We ran r²SCAN on tetragonal AgGaS2 and found that its large-polaron binding energy for holes is 33 meV and its electron Fröhlich polaron binding energy is 15 meV.

We ran r²SCAN on Tm2MgSe4 spinel and found that its large-polaron binding energy for holes is 54 meV and its electron Fröhlich polaron binding energy is 37 meV.

We ran r²SCAN on chalcopyrite AgInSe2 [I-42d] and found that its large-polaron binding energy for holes is 10 meV and its electron Fröhlich polaron binding energy is 4 meV.

We ran r²SCAN on delafossite CuInO2 [R-3m] and found that its large-polaron binding energy for holes is 147 meV and its electron Fröhlich polaron binding energy is 51 meV.

We ran r²SCAN on high-temperature BaSiO3 and found that its large-polaron binding energy for holes is 677 meV and its electron Fröhlich polaron binding energy is 141 meV.

When Zn3V2O8 [C2/c] is calculated with r²SCAN, the large-polaron binding energy for holes is 241 meV and the electron Fröhlich polaron binding energy is 258 meV.

When CuAu-ordered CuInS2 is calculated with r²SCAN, the large-polaron binding energy for holes is 17 meV and the electron Fröhlich polaron binding energy is 6 meV.

When Cu2BeSnS4 [I-42m] is calculated with r²SCAN, the large-polaron binding energy for holes is 15 meV and the electron Fröhlich polaron binding energy is 8 meV.

We ran r²SCAN on 2-MnP4 and found that its large-polaron binding energy for holes is 13 meV and its electron Fröhlich polaron binding energy is 13 meV.

We ran r²SCAN on tetragonal Cu2InGaS4 [I-4, No. 82] and found that its large-polaron binding energy for holes is 24 meV and its electron Fröhlich polaron binding energy is 9 meV.

When trigonal SiC [P3m1, No. 156] is calculated with r²SCAN, the large-polaron binding energy for holes is 74 meV and the electron Fröhlich polaron binding energy is 41 meV.

We ran r²SCAN on tetragonal CuInGa4Se8 [P-42m, No. 111] and found that its large-polaron binding energy for holes is 30 meV and its electron Fröhlich polaron binding energy is 8 meV.

We ran r²SCAN on cubic ordered AlSb0.25As0.75 [P-43m, No. 215] and found that its large-polaron binding energy for holes is 11 meV and its electron Fröhlich polaron binding energy is 7 meV.

When orthorhombic BaSi6N8 [Imm2, No. 44] is calculated with r²SCAN, the large-polaron binding energy for holes is 193 meV and the electron Fröhlich polaron binding energy is 149 meV.

When tetragonal AgZn2AlS4 [I-42m, No. 121] is calculated with r²SCAN, the large-polaron binding energy for holes is 53 meV and the electron Fröhlich polaron binding energy is 23 meV.

When tetragonal CuCd2GaSe4 [I-42m, No. 121] is calculated with r²SCAN, the large-polaron binding energy for holes is 21 meV and the electron Fröhlich polaron binding energy is 6 meV.

When orthorhombic CaSnO3 [Pnma, No. 62] is calculated with r²SCAN, the large-polaron binding energy for holes is 357 meV and the electron Fröhlich polaron binding energy is 117 meV.

We ran r²SCAN on monoclinic TiS3 [P21/m, No. 11] and found that its large-polaron binding energy for holes is 18 meV and its electron Fröhlich polaron binding energy is 18 meV.

When Zn4Se3S [P-43m] is calculated with r²SCAN, the large-polaron binding energy for holes is 31 meV and the electron Fröhlich polaron binding energy is 14 meV.

We ran r²SCAN on orthorhombic GeTe [Pnma, No. 62] and found that its large-polaron binding energy for holes is 4 meV and its electron Fröhlich polaron binding energy is 4 meV.

We ran r²SCAN on orthorhombic Cu2MgSiSe4 [Pmn21, No. 31] and found that its large-polaron binding energy for holes is 20 meV and its electron Fröhlich polaron binding energy is 9 meV.

We ran r²SCAN on triclinic Tl2SiSe3 [P-1, No. 2] and found that its large-polaron binding energy for holes is 32 meV and its electron Fröhlich polaron binding energy is 25 meV.

We ran r²SCAN on cubic CdTe and found that its large-polaron binding energy for holes is 15 meV and its electron Fröhlich polaron binding energy is 6 meV.

When monoclinic Li2SrNiH6 [C2/m, No. 12] is calculated with r²SCAN, the large-polaron binding energy for holes is 109 meV and the electron Fröhlich polaron binding energy is 118 meV.

We ran r²SCAN on tetragonal Ag2AlBS4 [I-4, No. 82] and found that its large-polaron binding energy for holes is 39 meV and its electron Fröhlich polaron binding energy is 19 meV.

When cubic Mg2Ge is calculated with r²SCAN, the large-polaron binding energy for holes is 12 meV and the electron Fröhlich polaron binding energy is 9 meV.

When rhombohedral Li4Ta3NbO12 [R3, No. 146] is calculated with r²SCAN, the large-polaron binding energy for holes is 405 meV and the electron Fröhlich polaron binding energy is 284 meV.

When Ag2GaAlO4 [P-3m1] is calculated with r²SCAN, the electron Fröhlich polaron binding energy is 56 meV.

We ran r²SCAN on monoclinic IrSb2 [P21/c, No. 14] and found that its large-polaron binding energy for holes is 4 meV and its electron Fröhlich polaron binding energy is 7 meV.

When orthorhombic BaSi2O5 [Pnma, No. 62] is calculated with r²SCAN, the large-polaron binding energy for holes is 460 meV and the electron Fröhlich polaron binding energy is 151 meV.

When orthorhombic Si2ON2 [Cmc21, No. 36] is calculated with r²SCAN, the large-polaron binding energy for holes is 326 meV and the electron Fröhlich polaron binding energy is 127 meV.